{"formula": "Zr3TiSe8", "sg": "R-3m", "case": "V substituting for Zr, 1 in 6", "xc": "r2SCAN", "remark": "doubtful: it includes the strain energy of another functional's geometry", "substitutional energy [eV]": 2.64}
{"formula": "stannite copper cobalt germanium sulfide", "case": "Ga-for-Ge substitution (Ga_Ge), 1/4 substitution", "xc": "PBEsol", "remark": "not the ground state", "substitutional energy [eV]": -0.84}